Within SevenNet-0 (machine-learned potential), NbTiPb$_{2}$O$_{6}$ in #123 is found to have a B$_{0}$ of 167 GPa. Bi$_{3}$SbTe$_{6}$ in #160 (-1% isotropic strain within the (001) plane) was studied in GFN1-xTB (tight binding), where its strain energy per atom equals 1.124 meV/atom and its direction-averaged in-plane stress σ$_{ip}$ (positive for tension) equals -0.588 GPa. Y$_{4}$Sb$_{2}$Te$_{3}$ in #215 (at a pressure of 2 GPa) was studied in r²SCAN, where its V/N equals 38.2 Å³/atom. Al$_{2}$PAs in #160 (+1.5% uniaxial strain parallel to [0001]) was studied in HSE06@PBE, where its theoretical band gap E$_{g}$ equals 2.04 eV. Within EAM (force field), Ni$_{2}$Pt$_{5}$CoFe$_{2}$ in #99 ((100) biaxial strain, ε$_{∥}$ = +1%, ε$_{⊥}$ = 0) is found to have a strain energy per atom of 3.676 meV/atom and a direction-averaged in-plane stress σ$_{ip}$ (positive for tension) of 4.538 GPa. Within PBEsol, K2PbSnIBr5 in Pmmm is found to have an electron band mass of 0.13 m0. KNbO$_{3}$ (potassium niobium oxide) in #99 (under uniaxial strain of -2.25% in the [110] direction, other dimensions fixed) was studied in PBEsol, where its lowest zone-center optical phonon frequency (negative if imaginary) equals 48.35 1/cm, its mean high-frequency relative permittivity equals 5.678 and its isotropically averaged refractive index n(λ → ∞) equals 2.383. Measurements on unstrained KNbO3 (Amm2) find an electronic permittivity of 4.69 and a refractive index of 2.33 (at 633 nm). Within MACE-MPA-0 (machine-learned potential), Co$_{3}$S$_{4}$ (cobalt(II,III) sulfide) in #227 (+0.75% isotropic strain within the (001) plane) is found to have a strain energy per atom of 1.089 meV/atom and a direction-averaged in-plane stress σ$_{ip}$ (positive for tension) of 1.609 GPa.